Si(100)-(2×1) slab fully H-capped at the dimers, one H per dimer atom, etch step (*Si)2(*SiH)SiH + MeOH(g) → (*Si)2(*SiH)Si(OCH3) + H2(g) (MeOH replacing H), 1.18 nm² cell / transition-state theory on ωB97M-V//r2SCAN+rVV10 with a CCSD(T) cluster correction (remark: r2SCAN+rVV10 missed its lab check on barriers) / log10 r (r in s⁻¹ per free site) from the gas phase at 1 Torr, 25 °C -21.1 / log10 r (r in s⁻¹ per free site) from the gas phase at 1 Torr, 250 °C -11.4 / log10 r (r in s⁻¹ per free site) from the gas phase at 1 Torr, 600 °C -6.0 / log10(k/s⁻¹) from the adsorbed state at 25 °C -15.6 / log10(k/s⁻¹) from the adsorbed state at 250 °C -4.0 / log10(k/s⁻¹) from the adsorbed state at 600 °C 2.2
α-cristobalite SiO2(101) with 4.9 single silanols per nm², etch step (*O)2SiF2 + H2O(g) → (*O)SiF2(OH) + *OH (H2O breaking the Si-O back bond; once the site has reacted with 1 HF), 1.63 nm² cell / transition-state theory on rev-vdW-DF2//r2SCAN+rVV10 (remark: r2SCAN+rVV10 missed its lab check on barriers; a higher saddle may lie on the way) / log10 r (r in s⁻¹ per free site) from the gas phase at 1 Torr, 25 °C -8.9 / log10 r (r in s⁻¹ per free site) from the gas phase at 1 Torr, 250 °C -4.4 / log10 r (r in s⁻¹ per free site) from the gas phase at 1 Torr, 600 °C -1.9 / log10(k/s⁻¹) from the adsorbed state at 25 °C -8.3 / log10(k/s⁻¹) from the adsorbed state at 250 °C 0.4 / log10(k/s⁻¹) from the adsorbed state at 600 °C 5.1